Simulation summary

We ran r²SCAN-D4/SMD//B3LYP-D4 on the wet-etch reaction in which aqueous HF₂⁻ breaks the Si-Si bond of silicon modeled as a SiH(SiH₃)₂-SiH₃ cluster (4 additional explicit water molecules, 1 M etchant, associative mechanism) (remark: this method missed its lab check) and found that its reactant-complex free energy at 25 °C, referenced to the free reactants is 24.5 kJ/mol, its first transition-state Gibbs energy referenced to infinitely separated reactants (silicon–fluorine bond formation and 2 hydrogen transfers, 25 °C) is 70.2 kJ/mol, its free energy of the adduct intermediate relative to the isolated reactants at 25 °C is 63.3 kJ/mol, its free energy of the second transition state (Si–Si bond breaking, 2 hydrogen transfers) with respect to the isolated reactants at 25 °C is 117.0 kJ/mol and its Gibbs free energy of the product complex relative to the separated reactants at 25 °C is -31.5 kJ/mol.
We ran optB88-vdW on rev-vdW-DF2 geometries on an ordered monolayer of the thiol C6H6S (R-SH → RS* + ½ H2, R = phenyl) on bare WC(0001), ending in W (3.9 molecules per nm², 2 per cell) (remark: not checked against measurements; a ring has leant over, and binds through its carbons) and found that its reaction energy per molecule relative to the uncoated surface and gas-phase molecules (negative = favorable) is -2.93 eV.
When an O atom (bonded to 3 In and 1 Zn; 3.28 Å from the defect) at interstitial H (charge +1; as a hydroxyl; nearest metals Zn at 2.4 Å, In at 2.6 Å, In at 2.8 Å, In at 2.9 Å and In at 3.0 Å) in amorphous oxide of In and Zn in the atomic ratio 2:1 is calculated with LAK on r²SCAN geometries (remark: such values missed their lab check; a learned potential made the glass; the structure isn't a minimum in HSE06), the ¹⁷O quadrupole coupling constant (C_Q) is 3.06 MHz.
When the complex formed by Ge on the Si site and Ge on the Si site in β-Si₃N₄ (M_tot = 0 μ_B at q = 0, M_tot = 1 μ_B at q = -1) is calculated with HISS (remark: one charge is never the lowest (negative U); the pair isn't bound at some charges; such values missed their lab check), the ΔE_rel at q = 0, initial geometry q = -1 is 1.82 eV, the S (q = 0, from the q = -1 geometry) is 38, the effective vibrational energy ħΩ of the charge 0 state along the 0/-1 configuration coordinate is 44 meV, the effective vibrational energy ħΩ of the charge -1 state along the 0/-1 configuration coordinate is 43 meV and the luminescence band width at 0 K for capture of a hole by the defect with charge -1 is 0.73 eV.